Q: What does r²SCAN give for MoYN₃ [Cmcm]?
A: The average volume per atom is 13.5 A^3/atom.

Task: estimate the r²SCAN result for BaCaAl4 [P-3m1].
Answer: formation enthalpy -0.26 eV per atom

Q: What does r²SCAN shifted to the HSE06 gap give for RhK₄O₄ [C2/m]?
A: The long-wavelength refractive index is 1.92, the optical permittivity ε_opt is 3.69, the n at 589 nm is 2.06, the long-wavelength birefringence is 0.408, the Δn(589 nm) is 0.552 and the E_onset (direct absorption, α = 1/μm) is 2.89 eV.

Q: What does r²SCAN+U give for Ni₂LiNaF₆ [R3]?
A: The N_V (300 K) is 2.8e+21 cm⁻³, the ΔE to next VB (same spin) is 0.00 eV and the energy separation between the spin-up and spin-down valence-band maxima is 0.01 eV.

Q: What does r²SCAN give for Ga₄Ti₂Hf [I4/mmm]?
A: The real dielectric function ε_1(633 nm) is 5.4 and the imaginary permittivity ε″ at 633 nm is 21.

Q: What does r²SCAN give for Mg₆Y₅Sr [Immm]?
A: The average volume of strontium atoms by Bader partitioning is 22.4 Å³, the average volume of yttrium atoms by Bader partitioning is 25.1 Å³ and the average volume of magnesium atoms by Bader partitioning is 33.4 Å³.

Q: What does r²SCAN give for NiPS [P2₁/c]?
A: The formation enthalpy is -0.42 eV per atom.

Task: estimate the r²SCAN result for Ni₂Gd₃ [C2/m].
Answer: gadolinium 5d occupation number per atom 2.2, centroid of the occupied Gd 5d PDOS (E_F = 0) -1.76 eV, gadolinium 4f occupation number per atom 7.0, centroid of the occupied Gd 4f PDOS (E_F = 0) -5.29 eV, nickel 3d occupation number per atom 8.9 and centroid of the occupied Ni 3d PDOS (E_F = 0) -1.92 eV

Q: What does r²SCAN give for TlHgY [P3̄m1]?
A: The average QTAIM charge of Y is 1.65 e, the average QTAIM charge of Hg is -0.88 e and the average QTAIM charge of Tl is -0.78 e.

Task: estimate the r²SCAN result for Ca₇Sr₅ [Pmm2].
Answer: elastic tensor component C11 26.6 GPa, elastic tensor component C12 3.1 GPa, elastic tensor component C13 12.5 GPa, elastic tensor component C22 28.7 GPa, elastic tensor component C23 13.6 GPa and elastic tensor component C33 17.5 GPa

Q: What does r²SCAN+U+rVV10 give for MnNaBr₅ [P1̄]?
A: The average QTAIM charge of Na is 0.88 e, the average QTAIM charge of Mn is 1.42 e and the average QTAIM charge of Br is -0.46 e.

Task: estimate the r²SCAN result for Pt₄Ca₂Si₃Sb [P4̄m2].
Answer: real dielectric function ε_1(633 nm) -10 and imaginary permittivity ε″ at 633 nm 13

Q: What does r²SCAN+U give for FeCa₅Si₆O₁₈ [P1̄]?
A: The shear modulus of elasticity is 51.5 GPa, the modulus of elasticity is 133 GPa, the Poisson's ratio ν is 0.29, the mass density is 3.07 g/cc, the B is 104 GPa and the universal anisotropy index A^U is 0.64.

Task: estimate the r²SCAN result for K₃Na₄Si₃BF₂₂ [Imm2].
Answer: average electron effective mass 0.60 mₑ

Q: What does r²SCAN+rVV10 give for C6H8Mn3O10P2 [P21/c]?
A: The principal component of the electric field gradient at the phosphorus site is -3.55 ×10²¹ V/m² and the quadrupole asymmetry parameter for phosphorus is 0.06.

Q: What does r²SCAN+U give for AlFeSr₂O₆ [Fm3̄m]?
A: The density of states at the Fermi level is 0.065 per eV per atom.